compound & case & method & remark & result \\
\hline
alpha-aluminium oxide & defect pair of interstitial O and an interstitial H atom, charge 0, spin 1/2, about C1 symmetry, nucleus: Al with 6 O at 1.82 to 2.04 Å, 2.31 Å from the atom with the most spin & PBEsol on HSE06 geometries & this charge is never the stable one & quadrupole coupling eQVzz/h of ²⁷Al 6.30 MHz; net spin on the atom (in its Voronoi cell) -0.004 electrons \\
aluminum nitride (AlN) & defect pair of an interstitial H atom and an Al monovacancy, charge +1, spin 3/2, about Cs symmetry, nucleus: Al with 4 N at 1.87 to 1.88 Å, 1.88 Å from the atom with the most spin, mean of 2 alike, the higher in isotropic coupling's size of 2 such & r2SCAN on HSE06 geometries & a state with opposed spins is lower; the ground state is unsure; the sign means little, as η is near 1 & quadrupole coupling eQVzz/h of ²⁷Al 2.75 MHz \\